Simulation summary

We ran r2SCAN on Sr2YCu3O6 in P4/mmm and found that its basal-plane hole effective mass is 0.44 m_e.

We ran r²SCAN+rVV10 on SrSe2 in I4/mcm and found that its basal-plane hole effective mass is 0.34 m_e and its hole eff. mass (c direction) is 2.1 m_e.

We ran r2SCAN on NaNp2F9 in Pnma and found that its mh* along a is 9.2 m_e and its hole eff. mass (c direction) is 19 m_e.

When CuRuF6 in P-1 is calculated with r2SCAN, the hole effective mass at 7 degrees from the crystallographic c direction is 1.7 m_e, the effective hole mass at 13 degrees from the direction perpendicular to the a–c plane is 5.3 m_e and the hole effective mass at 14° from the a axis is 8.6 m_e.

When PbInS2Br in P21/m is calculated with r²SCAN+rVV10, the effective mass of holes in the b direction is 0.23 m_e, the hole eff. mass (c direction) is 3.0 m_e and the mh* normal to the bc plane is 19 m_e.

When Dy(HCO2)3 in R3m is calculated with r2SCAN, the basal-plane hole effective mass is 34 m_e and the hole eff. mass (c direction) is 0.71 m_e.

When Cs4Sm3TmSe8 in R-3m is calculated with r²SCAN+rVV10, the basal-plane hole effective mass is 0.53 m_e and the hole eff. mass (c direction) is 3.6 m_e.

When YSeF in R-3m is calculated with r2SCAN, the basal-plane hole effective mass is 0.55 m_e and the hole eff. mass (c direction) is 2.0 m_e.

When NaMgBr3 in P-6c2 is calculated with r²SCAN+rVV10, the basal-plane hole effective mass is 2.6 m_e and the hole eff. mass (c direction) is 3.6 m_e.

We ran r²SCAN+rVV10 on GeAsP in P21 and found that its hole eff. mass (5° from ab-plane normal) is 0.28 m_e, its effective mass of holes in the b direction is 0.55 m_e and its hole effective mass at 5° from the a axis is 0.78 m_e.

When TlBa2PaO6 in C2/m is calculated with r2SCAN, the effective mass of holes in the b direction is 0.63 m_e, the hole eff. mass (c direction) is 0.88 m_e and the mh* normal to the bc plane is 9.6 m_e.

We ran r²SCAN+rVV10 on Bi3Se4Br in C2/m and found that its effective mass of holes in the b direction is 0.74 m_e, its effective mass of holes at 13° to the bc-plane normal is 1.1 m_e and its hole effective mass at 13 degrees from the crystallographic c direction is 2.6 m_e.

When CoSCl in Pmmn is calculated with r²SCAN+rVV10, the effective mass of holes in the b direction is 0.097 m_e, the mh* along a is 4.7 m_e and the hole eff. mass (c direction) is 18 m_e.

When Cs2TcBrCl5 in I4mm is calculated with r²SCAN+rVV10, the basal-plane hole effective mass is 4.5 m_e and the hole eff. mass (c direction) is 16 m_e.

We ran r2SCAN on LiSc2TaN4 in Fmm2 and found that its mh* along a is 0.62 m_e, its hole eff. mass (c direction) is 0.64 m_e and its effective mass of holes in the b direction is 41 m_e.

When PbSeO3 in P21/c is calculated with r2SCAN, the effective mass of holes in the b direction is 3.2 m_e, the mh* normal to the bc plane is 4.6 m_e and the hole eff. mass (c direction) is 5.9 m_e.

We ran r²SCAN+U on CrGeVO6 in P42nm and found that its basal-plane hole effective mass is 3.8 m_e and its hole eff. mass (c direction) is 14 m_e.

When CsNi(CN)2Br in I4/mmm is calculated with r2SCAN, the basal-plane hole effective mass is 9.8 m_e and the hole eff. mass (c direction) is 0.58 m_e.

When BaSr3Bi2O in I4mm is calculated with r²SCAN+rVV10, the basal-plane hole effective mass is 0.23 m_e and the hole eff. mass (c direction) is 13 m_e.

When Ag7AlF12 in P-1 is calculated with r2SCAN, the hole mass along an axis tilted 21° from [110] is 16 m_e, the hole mass along an axis tilted 12° from [1−1−1] is 19 m_e and the hole mass along an axis tilted 8° from [1−11] is 30 m_e.

We ran r²SCAN+rVV10 on C18H16ClN3O2 in P-1 and found that its hole effective mass at 5 degrees from the crystallographic c direction is 2.5 m_e and its hole effective mass at 6° from the a axis is 13 m_e.

We ran r2SCAN on Ba3Nb6Si4O26 in P-62m and found that its basal-plane hole effective mass is 20 m_e and its hole eff. mass (c direction) is 3.6 m_e.

We ran r2SCAN on LaZnAl11O19 in P63mc and found that its basal-plane hole effective mass is 3.8 m_e and its hole eff. mass (c direction) is 32 m_e.

When RbAuBrCl2 in C2/m is calculated with r²SCAN+rVV10, the effective mass of holes in the b direction is 0.32 m_e, the hole effective mass at 13 degrees from the crystallographic c direction is 0.51 m_e and the effective mass of holes at 13° to the bc-plane normal is 1.5 m_e.